First-principles data

At the r2SCAN level, the 119Sn Mössbauer parameters of LiLa₃SnS₇ (P6₃, No. 173) shows a Sn IS vs. CaSnO₃ or SnO₂ of 1.31 mm/s, a QS(Sn) of 0.29 mm/s, a Sn-site Vzz of -3.45 ×10²¹ V/m² and a (Vxx − Vyy)/Vzz at the Sn site of 0.00.
According to r2SCAN, Sc₆PtSn₂ (P6̄2m, No. 189) has a real permittivity ε′ at 633 nm of 1.7 and an imaginary permittivity ε″ at 633 nm of 12.
At the r2SCAN+rVV10 shifted to the HSE06 gap level, In₂Se₃ (R3̄, No. 148) shows a n∞ of 3.16, an electronic contribution to the dielectric constant of 10.0, a refractive index n (λ = 589 nm) of 3.60, a zero-frequency electronic birefringence Δn(0) of 0.042, a birefringence at 589 nm of 0.044 and a direct absorption onset at α = 1 μm⁻¹ of 0.90 eV. Experimentally, In2Se3 (phase not stated) has an electronic permittivity of 9.53.
According to r2SCAN, Rh₃PdSn₂ (Pmc2₁, No. 26) has a plasma frequency of 2.80 eV, an rms band velocity at the Fermi level of 3.20 ×10⁵ m/s, a product of resistivity and mean free path of 22.0 ×10⁻¹⁶ Ω m², a minimum plasma energy ħω_p of 2.47 eV, a maximum plasma frequency of 3.37 eV and a ρ × λ (best axis) of 15.8 ×10⁻¹⁶ Ω m².